DFT results

non-crystalline InGaZnO₄, O atom (bonded to 2 In and 1 Zn; 3.34 Å from the defect) at an O vacancy (charge 0; the missing O was bonded to 2 In and 2 Zn; nearest metals In at 1.4 Å, Zn at 1.8 Å, In at 2.4 Å, Zn at 2.8 Å and In at 3.8 Å); HSE06 on r2SCAN geometries (remark: such values missed their lab check; a learned potential made the glass); C_Q(¹⁷O) -2.39 MHz